First-principles data

TaRu5Al4 (space group P4/mmm)
functional: GGA-PBEsol
formation energy per atom: -0.62 eV atom⁻¹

WMo2O8 (space group P-3m1)
functional: mTASK
optical reflectance for 589 nm light: 26.63 %
refractive index at 589 nm: 1.240
Im(ñ) at 589 nm: 1.320
refractive index at 193 nm: 1.529
Im(ñ) at 193 nm: 0.926

Cu2Nb (space group I4/mmm)
functional: HSE06 hybrid DFT
lowest ω_opt(Γ) (< 0 if imaginary): 150.5 cm-1

Pb4CaSrO10 (space group P1)
functional: r2SCAN meta-GGA
formation energy per atom: -1.57 eV atom⁻¹